| crystal | symmetry | system | theory | result |
|---|---|---|---|---|
| Zr3AlB | Pm-3m | - | PET-OMat-S (machine-learned potential) | bulk modulus B 115 GPa |
| rhombohedral Mg₂CoCd₃ | R3̄m | - | r²SCAN | mean density of states in a window of roughly ±0.4 eV centred on E_F 0.389 states/eV per atom; spin polarization around the Fermi energy -37.56 %; maximum local spin moment 1.847 μB |
| hexagonal CsRbAgCuTe₂ | P6̄m2 | 2 + 2 superlattice | r²SCAN | computed VBM–CBM gap 0.79 eV |
| monoclinic Li₂Se₂AsPS₂ | Pm | 3 + 3 superlattice | LDA | cell volume per atom 18.4 Å³/atom |